## tetragonal AgTlI$_2$ (I4/mcm)
r2SCAN+rVV10 results
elastic shear modulus: 10.0 GPa
Young's modulus: 26.4 GPa
Poisson ratio: 0.32
ρ$_{calc}$: 7.14 g/cm^3
inverse volume compressibility: 24.7 GPa
universal elastic anisotropy index: 0.09

## rhombohedral Sn$_6$AuPt$_3$ (R$\bar{3}$m)
r²SCAN results
elastic shear modulus: 27.2 GPa
Young's modulus: 75.0 GPa
Poisson ratio: 0.38
ρ$_{calc}$: 11.1 g/cm^3
inverse volume compressibility: 104 GPa
universal elastic anisotropy index: 1.0

## C6H5AsN2S2 (P-1)
r2SCAN+rVV10 results
elastic shear modulus: 4.5 GPa
Young's modulus: 12.1 GPa
Poisson ratio: 0.33
ρ$_{calc}$: 2.03 g/cm^3
inverse volume compressibility: 11.5 GPa
universal elastic anisotropy index: 4.3

## SrAg8Zn4 (I4/mmm)
r²SCAN results
elastic shear modulus: 25.0 GPa
Young's modulus: 68.5 GPa
Poisson ratio: 0.37
ρ$_{calc}$: 8.69 g/cm^3
inverse volume compressibility: 85.9 GPa
universal elastic anisotropy index: 0.73

## KH2PO3S (Cm)
r²SCAN results
elastic shear modulus: 14.9 GPa
Young's modulus: 37.4 GPa
Poisson ratio: 0.26
ρ$_{calc}$: 2.20 g/cm^3
inverse volume compressibility: 25.0 GPa
universal elastic anisotropy index: 0.99

## cubic Bi$_4$Pd$_3$Sr$_3$ (I$\bar{4}$3d)
r2SCAN+rVV10 results
elastic shear modulus: 9.1 GPa
Young's modulus: 25.8 GPa
Poisson ratio: 0.42
ρ$_{calc}$: 8.61 g/cm^3
inverse volume compressibility: 55.8 GPa
universal elastic anisotropy index: 0.33

## trigonal WNbAgO$_6$ (P$\bar{3}$1c)
r²SCAN results
elastic shear modulus: 26.9 GPa
Young's modulus: 72.8 GPa
Poisson ratio: 0.35
ρ$_{calc}$: 6.74 g/cm^3
inverse volume compressibility: 60.6 GPa
universal elastic anisotropy index: 3.0

## monoclinic La$_2$OS$_2$ (P2$_1$/c)
r²SCAN results
elastic shear modulus: 36.0 GPa
Young's modulus: 94.0 GPa
Poisson ratio: 0.31
ρ$_{calc}$: 5.22 g/cm^3
inverse volume compressibility: 80.4 GPa
universal elastic anisotropy index: 0.27